Simulation summary

Si(OEt)4 adsorbed on Ir(111), with a quarter layer of O in fcc hollows (2×2), coverage 0.98 per nm², intact by r2SCAN+rVV10 (remark: at best metastable, as a reacted form is lower in r2SCAN+rVV10) -> shortest bond from adsorbate H to surface Ir 2.06 Å, largest change in C-H bond length on adsorption 0.048 Å, largest change in C-O bond length on adsorption -0.024 Å